Simulation summary

[r²SCAN] Na₂NiTiO₄ (#13), element: Na: hull distance of the fully Na-depleted structure = 166 meV per atom
[r2SCAN+rVV10] NaTi₂VSe₄ (#164), element: Na: hull distance of the fully Na-depleted structure = 85 meV per atom
[r²SCAN] maricite NaMnPO4 (Pnma), element: Na: hull distance of the fully Na-depleted structure = 14 meV per atom
[r²SCAN] Na2NiF4 (P21/c), element: Na: hull distance of the fully Na-depleted structure = 40 meV per atom